formula	symmetry	system	theory	remark	result
CdMgSeTe	R3m	-	SG4	-	hole mass (harmonic mean over directions) 0.252 m_e
C₇H₈O₂Te	P-1	pressure: 1 GPa	r2SCAN+D3(BJ)	-	lowest optical phonon at the zone centre (negative if imaginary) 36.49 cm⁻¹
Na₅AgAs₂S₈	Pm	-	DFT-PBEsol	doubtful	electron effective mass 0.38 m_e
C10H4Cl5NO2S	P-1	-3% uniaxial strain along [001]	r2SCAN+D3(BJ)	-	lowest optical phonon at the zone centre (negative if imaginary) 32.93 cm⁻¹
ZrNi₂Ge	P6₃/mmc	+0.8% biaxial strain parallel to (0001)	DFT (LDA)	-	density of states within about 0.2 eV of the Fermi level 0.696 states/eV per atom
Ba₅Ga₅Sn	P-6m2	-1.2% biaxial strain parallel to (0001)	PET-OMat-S (machine-learned potential)	-	energy relative to the unstrained cell 1.554 meV/atom; mean in-plane stress, positive in tension -0.674 GPa
Hf₃NbSe₈	P-6m2	-	MACE-MPA-0 (machine-learned potential)	doubtful: it includes the strain energy of another functional's geometry	formation energy -1.1 eV/atom
InB₃N₂As₂	Pmm2	-	HSEsol	-	calculated band gap 0.4 eV
MoCrIr₆	P4/mmm	-	DFT (LDA)	-	magnetic moment 0.2 μB/atom
C₁₂H₈N₂O₄	P-1	pressure: 4 GPa	HSEsol	-	calculated smallest direct gap 3.380 eV
LiKPb2Cl6	R3	-	SevenNet-l3i5 (machine-learned potential)	-	lowest optical phonon at the zone centre (negative if imaginary) 44.62 cm⁻¹
Na2BePbP2	P3m1	-1% biaxial strain in the (0001) plane	hybrid DFT (HSE06)	-	calculated smallest direct gap 1.097 eV; energy relative to the unstrained cell 2.096 meV/atom; mean in-plane stress, positive in tension -1.428 GPa